We ran r²SCAN on Fe3Co2Pt6Ni [Amm2] (external pressure of 4.5 GPa) and found that its calculated E_gap is 0.0 eV.
We ran HSE06+D3 on CO2 [P42/mnm] and found that its lattice parameter a is 4.343 Å, its density is 1.613 g/cm³, its nearest-neighbor distance averaged over all atoms is 1.162 Å, its minimum distance from O to its nearest neighbors is 1.162 Å and its d_max from O to its first coordination shell is 1.162 Å. In experiments on CO2 (solid, Pa-3), the density is 1.565 g/cm³ (193 K).
When NbS2 (niobium disulfide) [P-6m2] (external pressure of 2 GPa) is calculated with LDA, the D(E) averaged from about 0.2 eV below to about 0.2 eV above EF is 0.904 states/eV per atom and the Fermi-surface average of vF is 2.539 10⁵ m/s.
We ran HSE06+D3(BJ) on In3Te4 [R-3m] ([11-20], [0001] shear strain component = +4.5%) and found that its calculated E_gap is 0.0 eV.
When ZrPtSe3Te [Cm] (external pressure of 0.5 GPa) is calculated with HSE06+D3(BJ), the calculated E_gap is 0.0 eV.
We ran PET-MAD-S 1.6 (machine-learned potential) on CdHg3BeSe5 [Imm2] and found that its lowest zone-centre optic mode frequency (negative when imaginary) is 11.10 cm-1.
When VIn3O6 [R3] (AFM, alternating (10-10) planes) is calculated with r²SCAN, the calculated E_gap is 0.0 eV.
When Ta4SiC5 [R3m] is calculated with r²SCAN+rVV10, the ΔHf is 0.4 eV/atom.
When CdTiN2 [I41/amd] is calculated with PET-OMat-S (machine-learned potential), the cell volume per atom is 12 A^3/atom.
When C6Cl6 [P21/c] is calculated with r²SCAN (remark: doubtful), the harmonic mean of the directional hole effective masses is 2.429 m0.
We ran HSE06 on Sn2GeSe6 [P-3m1] and found that its calculated lowest direct band-gap energy E_dir is 1.058 eV.
We ran PBEsol on SrScF5 [Immm] (remark: doubtful) and found that its CBM effective mass is 3.07 m0.